{"formula": "monoclinic Al2AsBN4", "sg": "Cm", "case": "6 GPa", "xc": "PBE0@PBE", "computed minimum direct band gap [eV]": 3.623}
{"formula": "monoclinic GeN4Si2", "sg": "Pm", "xc": "MS2", "computed minimum direct band gap [eV]": 4.244}
{"formula": "orthorhombic O3PbZr", "sg": "Amm2", "xc": "HSEsol", "computed minimum direct band gap [eV]": 3.877}
{"formula": "trigonal MgPbSSe", "sg": "P3m1", "case": "in the MgCdSSe lattice", "xc": "HSE06@PBE", "computed minimum direct band gap [eV]": 1.708}
{"formula": "rutile GeO2", "sg": "P42/mnm", "experimental value": "band gap = 4.6 eV (rutile)", "xc": "hybrid DFT (HSE06)", "computed minimum direct band gap [eV]": 3.736}
{"formula": "rhombohedral BaF4Zn", "sg": "R-3m", "case": "5 GPa", "xc": "HSE06@PBE", "computed minimum direct band gap [eV]": 6.912}
{"formula": "trigonal CdO2Zn", "sg": "P3m1", "xc": "hybrid DFT (HSE06)", "computed minimum direct band gap [eV]": 0.993}
{"formula": "B1 InN", "case": "in the ZrN lattice", "experimental value": "unstrained InN (wurtzite, P63mc): band gap = 0.7 eV (298 K, approximate)", "xc": "DFT (PBEsol)", "computed minimum direct band gap [eV]": 1.397}
{"formula": "trigonal Mg5O6Zn", "sg": "P31m", "case": "15 GPa", "xc": "DFT (PBEsol)", "computed minimum direct band gap [eV]": 3.441}
{"formula": "NiAs-type BaO", "sg": "P63/mmc", "experimental value": "BaO (NaCl type, Fm-3m): smallest direct gap = 3.98 eV (single crystal, 2 K, direct gap at X point)", "xc": "GW (G₀W₀@PBEsol)", "computed minimum direct band gap [eV]": 3.747}
{"formula": "cubic BaSe", "sg": "Fm-3m", "case": "in the BaTe lattice", "experimental value": "unstrained BaSe (NaCl type, Fm-3m): smallest direct gap = 3.66 eV (single crystal, 2 K, direct gap at X point)", "xc": "GW (G₀W₀@PBE)", "computed minimum direct band gap [eV]": 3.298}
{"formula": "trigonal As3GaN4", "sg": "P3m1", "xc": "PBE+D3", "computed minimum direct band gap [eV]": 0.560}